First-principles data

- Ti2Ni2InSb (I-42d): r²SCAN m_pol (holes) 1.5 m₀
- PrBi2O4Br (P4/mmm): r²SCAN m_pol (holes) 2.3 m₀
- SiS2-type beryllium bromide: r2SCAN+rVV10 and r2SCAN m_pol (holes) 5.5 m₀
- tetragonal MoZnMg2N4 (I-42m, No. 121): r²SCAN m_pol (holes) 1.7 m₀
- BiSnBS4 (P21): r2SCAN+rVV10 and r2SCAN m_pol (holes) 3.1 m₀
- tetragonal magnesium cobalt hydride: r²SCAN m_pol (holes) 3.8 m₀
- orthorhombic Pt3Ta2S8 (Pbam, No. 55): r²SCAN m_pol (holes) 1.5 m₀
- orthorhombic Ca3AsN: r²SCAN m_pol (holes) 0.60 m₀
- tetragonal BeMgSe2 (I-42d, No. 122): r²SCAN m_pol (holes) 1.1 m₀
- monoclinic Ho2Te4O11 (C2/c, No. 15): r²SCAN m_pol (holes) 7.0 m₀
- rhombohedral In2ZnGeO6 (R3, No. 146): r²SCAN m_pol (holes) 7.2 m₀
- monoclinic ScVO8Se2 (P21/c, No. 14): r²SCAN m_pol (holes) 9.8 m₀
- triclinic In2ZnTeSe3 (P1, No. 1): r2SCAN+rVV10 and r2SCAN m_pol (holes) 0.39 m₀
- CdBeS2 (Pna21): r²SCAN m_pol (holes) 1.3 m₀
- MgCdSn2As4 (I-4): r2SCAN+rVV10 and r2SCAN m_pol (holes) 0.34 m₀
- tetragonal Bi2DyO4Br (P4/mmm, No. 123): r²SCAN m_pol (holes) 1.8 m₀